Formula	Symmetry	System	Theory	Remark	Result
trigonal Cu2IrRu	P-3m1	(0001)-oriented surface, slab: large	the study of adsorption in BEEF-vdW (on RPBE's structures)	-	BEEF-vdW ensemble uncertainty in the O adsorption energy 0.24 eV; BEEF-vdW ensemble standard deviation of the CO adsorption energy 0.12 eV; BEEF-vdW error estimate for the adsorption energy of O relative to that of CO 0.20 eV
hexagonal AsPtRh	P-62m	-	r2SCAN	-	calculated band gap E_g 0.00 eV
orthorhombic AsBaMn2N	Cmcm	(1 1 2)-oriented surface	r2SCAN	on (112), N next to Mn, H to Ba, Mn and N	activation barrier E_a for NH3(ads) dissociation calculated with the r2SCAN functional 0.56 eV; E_TS(NH3 dissociation, r²SCAN) -0.08 eV
orthorhombic CaNb2Se4	Pbcn	-	r2SCAN	-	mass density 5.66 g/cm³; energy above the lowest-energy combination of other phases 47 meV/atom; cohesive energy per atom 4.94 eV/atom
hexagonal C3Sb2Ti4	P63/mmc	(0001)-oriented surface	r2SCAN+rVV10	-	E_vac − E_F 4.63 eV
orthorhombic LaN3Zr2	Immm	-	PBEsol	-	mass density 7.03 g/cm³; energy above the lowest-energy combination of other phases 76 meV/atom; DOS at the Fermi level 0.29 per eV per atom
monoclinic Cu2O5Y2	Pm	-	r2SCAN+U	-	mass density 5.10 g/cm³; energy above the lowest-energy combination of other phases 91 meV/atom
tetragonal B2BaS	P4/mmm	-	r2SCAN+rVV10	-	modulus of rigidity (G) 45 GPa; elastic modulus 112 GPa
Ca3Al2Sn2SiO12	I41/acd	no spin	r2SCAN	-	mean atomic volume 11.8 A^3/atom
monoclinic AsCrNb10Te15V	Pm	-	r2SCAN	-	mass density 6.90 g/cm³; energy above the lowest-energy combination of other phases 38 meV/atom; cohesive energy per atom 4.44 eV/atom; DOS at the Fermi level 0.34 per eV per atom
rhombohedral Al6Cu7O14Tl	R-3	-	r2SCAN	-	modulus of rigidity (G) 73 GPa; elastic modulus 193 GPa
KSrBiMoO6	Pna21	-	HSEsol	-	formation enthalpy -2.10 eV/atom
CdAl2O4	Pnma	-	r2SCAN	-	hydrogenic donor binding energy 37.9 meV; effective Bohr radius of a hydrogenic donor 14.8 Å; static dielectric constant for point-charge screening 12.7
monoclinic SeSn2Te	P21/c	-	the RPA on parting layers (on PBEsol's orbitals, with r2SCAN+rVV10's spacing and relaxation)	-	RPA exfoliation energy 29.0 meV/Å²
monoclinic CsHf5S24Sc9	P2/m	(0 0 1)-oriented surface	r2SCAN+rVV10	-	surface energy γ 0.11 J/m^2
Al8Si3C9	R-3	-	HSE06	-	calculated band gap E_g 1.83 eV